According to r²SCAN+rVV10, the Pt_Co defect (site 4 of 4) in TiTaNb2Co8 in P3m1, No. 156 (1 in 24) (remark: doubtful) has a density of states N(E) averaged over approximately EF ± 0.4 eV of 1.190 states/eV per atom, a spin polarisation of the electronic states near the Fermi level of -19.19 %, a total magnetization of the cell of 35.37 μ_B and a largest local magnetic moment (spin contribution) of 1.796 μ_B.
According to r2SCAN meta-GGA, LaGa in Cmcm, No. 63 has a density of states N(E) averaged over approximately EF ± 0.4 eV of 0.553 states/eV per atom, a G_Hill of 34.68 GPa, a Young's modulus E in the Hill approximation of 86.96 GPa, a Poisson's ratio (Voigt–Reuss–Hill average) of 0.254, a longitudinal acoustic velocity (polycrystalline average) of 3.925 km/s and a speed of sound (shear waves, polycrystal) of 2.255 km/s.
According to DFT-LDA, the Au_Cu defect (site 3 of 4) in Pt3Cu4Al in R3m, No. 160 (25% Au) has a density of states N(E) averaged over approximately EF ± 0.4 eV of 0.611 states/eV per atom.
At the HSE06 hybrid DFT level, a neutral N-on-C antisite in Zr4CuC2N in R-3m (32-atom cell) (remark: doubtful: the cells may differ in a second way, such as a distortion that only some of them made, so their differences needn't come from the stated change) shows a density of states N(E) averaged over approximately EF ± 0.4 eV of 0.367 states/eV per atom.
At the DFT (PBEsol) level, a neutral Cu-on-In antisite in InCu3O2 in Pccm (24-atom cell) shows a density of states N(E) averaged over approximately EF ± 0.4 eV of 0.184 states/eV per atom.
At the r2SCAN meta-GGA level, the neutral V_Ru defect (next to 2 Ir and 10 Ru) in Ru5Ir in P-62m, No. 189 (36-atom cell) shows a density of states N(E) averaged over approximately EF ± 0.4 eV of 0.841 states/eV per atom.
At the HISS level, the neutral V_Mg defect in Mg2PdZn5 in I4/mmm, No. 139 (32-atom cell) shows a density of states N(E) averaged over approximately EF ± 0.4 eV of 0.244 states/eV per atom.
At the r2SCAN meta-GGA level, Ca2ScPd3As4 in P-4m2, No. 115 shows a density of states N(E) averaged over approximately EF ± 0.4 eV of 0.365 states/eV per atom.
According to rev-vdW-DF2, the neutral V_Se defect in TaSnS2Se2 in P-3m1, No. 164 (24-atom cell) has a density of states N(E) averaged over approximately EF ± 0.4 eV of 0.281 states/eV per atom.
At the MGGAC level, the neutral V_Pd defect in Pd2Te3 in R-3m, No. 166 (35-atom cell) shows a density of states N(E) averaged over approximately EF ± 0.4 eV of 0.521 states/eV per atom.
According to HSE06 hybrid DFT, a neutral Mg vacancy (13-fold site) in Mg4Ag2Cu in R-3m (28-atom cell) has a density of states N(E) averaged over approximately EF ± 0.4 eV of 0.293 states/eV per atom.
According to HSE06 hybrid DFT, Ti substituting for Zr (site 3 of 3) in HfZr3C2N2 in Pmm2 (1 in 12) has a density of states N(E) averaged over approximately EF ± 0.4 eV of 0.191 states/eV per atom.